DFT results

crystal, symmetry, method, remark, mixing enthalpy with respect to Pmm2 Hg₂Br₃I and Pmm2 Hg₂Cl₃I [meV/atom]
Hg₄BrCl₅I₂, "Fmm2, No. 42", r²SCAN+D3(BJ), doubtful: the cell and its end members may not have kept one structure, 4.868